When ordered VTe0.5Se1.5 (Pm) is calculated with r²SCAN+rVV10 (remark: the magnetic order is undecided), the maximum local magnetic moment is 1.37 Bohr magnetons, the saturation magnetization is 0.22 T, the absolute DOS spin polarization at EF is 54 % and the energy by which FM order is favored over the best competing order is 2 meV per magnetic atom.
When Li3N (P6/mmm) is calculated with r²SCAN, the net spin moment is 0.00 μ_B/atom.
We ran r²SCAN on interstitial boron in O4RuZn (P2/c) (remark: may include the filling of a band) and found that its binding energy of a single interstitial B atom is 5.30 eV.
When the (1-10) surface of Sn15CH64 (P1) is calculated with r²SCAN+rVV10, the γ_surf is 0.09 J/m^2.